{"formula": "Mo₉NiSi₆", "sg": "No. 121", "xc": "r2SCAN", "energy of formation [eV/atom]": -0.38}
{"formula": "CdCu₂Se₄Si", "sg": "No. 121", "case": "temperature: 300", "xc": "Boltzmann equation in r²SCAN+rVV10", "mean lattice thermal conductivity at 300 K by the Boltzmann equation in r2SCAN [W/(m K)]": 3.24, "lattice thermal conductivity in its worst direction at 300 K by the Boltzmann equation in r2SCAN [W/(m K)]": 2.92, "ratio of the best direction's lattice thermal conductivity to the worst's at 300 K by the Boltzmann equation in r2SCAN": 1.16, "mean width of the phonons, as a share of their frequency, at 300 K by the Boltzmann equation in r2SCAN [%]": 3.50, "share of the lattice thermal conductivity that is tunnelling between modes at 300 K by the Boltzmann equation in r2SCAN [%]": 4.00}
{"formula": "AsK₃Se₃", "sg": "No. 198", "xc": "HSE06", "calculated band gap [eV]": 3.00}
{"formula": "Au2AsP2", "sg": "C2/m", "case": "(001) surface", "xc": "r2SCAN", "surface energy [J/m2]": 0.83}
{"formula": "(112̄0)-oriented Pd₅Sr surface", "sg": "No. 191", "xc": "r²SCAN+rVV10", "surface energy [J/m2]": 1.64}
{"formula": "BeHg₂Te₃", "sg": "No. 9", "case": "temperature: 300", "xc": "r²SCAN+rVV10", "lattice thermal conductivity in its best direction at 300 K by the Boltzmann equation in r2SCAN [W/(m K)]": 0.73, "mean lattice thermal conductivity with one isotope of each element at 300 K by the Boltzmann equation in r2SCAN [W/(m K)]": 0.64, "share of the heat-carrying phonons' scattering that is by four-phonon collisions at 300 K by the Boltzmann equation in r2SCAN [%]": 33.0, "free path beyond which half of the heat is carried at 300 K by the Boltzmann equation in r2SCAN [nm]": 40.9, "lattice thermal conductivity along a at 300 K by the Boltzmann equation in r2SCAN [W/(m K)]": 0.67, "lattice thermal conductivity along b at 300 K by the Boltzmann equation in r2SCAN [W/(m K)]": 0.58}
{"formula": "Ga₃Ti₄Zn", "sg": "No. 69", "xc": "r2SCAN", "shear modulus [GPa]": 69, "Young's modulus [GPa]": 176}
{"formula": "Ti2AlSi3", "sg": "Amm2", "xc": "r²SCAN, for the best-conducting or the mean polarisation", "remark": "above a zero of ε1 at 0.92 eV that is too damped to count", "energy of the lowest plasmon for the best-conducting or the mean polarisation [eV]": 18.69}